{"compound": "In-substituted 3C-SiC (F-43m) at a doping level of 1.8×10²¹ atoms/cm³ (3.7% of C lattice positions)", "system": "periodic charge-neutral doping, pristine r2SCAN lattice constants, SOC not included", "method": "HSE06 on r²SCAN geometries", "remark": "not checked against measurements; dopant states pin the Fermi level, so the carrier count is an estimate", "calculated average energy above E_v of the dopant-induced gap band in the minority-spin channel [eV]": 1.45, "calculated lowest energy of the in-gap impurity band in the minority-spin channel with respect to the valence band edge [eV]": 1.22, "calculated energy above E_v of the top of the minority-spin impurity band in the band gap [eV]": 2.84, "occupation of the minority-spin impurity band in the band gap [%]": 88, "in-gap IB weight on In (minority spin, ↓) [%]": 35, "contribution of the atoms neighboring In to the minority-spin in-gap impurity band [%]": 31}
{"compound": "N-doped 2H-MoTe2 (P63/mmc) with 1% of Te sites substituted (2.6×10²⁰ cm⁻³)", "system": "layered bulk crystal, periodic neutral dopants, pristine r2SCAN+rVV10 cell, no SOC", "method": "LAK on r²SCAN+rVV10 geometries", "remark": "not checked against measurements; the valence band edge is ill-defined", "calculated average energy above E_v of the dopant-induced gap band in the minority-spin channel [eV]": 0.35, "calculated lowest energy of the in-gap impurity band in the minority-spin channel with respect to the valence band edge [eV]": 0.33, "calculated energy above E_v of the top of the minority-spin impurity band in the band gap [eV]": 0.36, "occupation of the minority-spin impurity band in the band gap [%]": 1, "in-gap IB weight on N (minority spin, ↓) [%]": 9, "contribution of the atoms neighboring N to the minority-spin in-gap impurity band [%]": 12}
{"compound": "crystalline silicon (Fd-3m) with 7.7×10²⁰ cm⁻³ of magnesium impurities occupying 1.56% of the lattice sites", "system": "periodic charge-neutral doping, pristine r2SCAN lattice constants, SOC not included", "method": "r²SCAN", "remark": "not checked against measurements; its carriers are neither clearly free nor bound; the valence band edge is ill-defined", "calculated average energy above E_v of the dopant-induced gap band in the minority-spin channel [eV]": 0.32, "calculated lowest energy of the in-gap impurity band in the minority-spin channel with respect to the valence band edge [eV]": 0.18, "calculated energy above E_v of the top of the minority-spin impurity band in the band gap [eV]": 0.50, "occupation of the minority-spin impurity band in the band gap [%]": 7, "in-gap IB weight on Mg (minority spin, ↓) [%]": 6, "contribution of the atoms neighboring Mg to the minority-spin in-gap impurity band [%]": 35}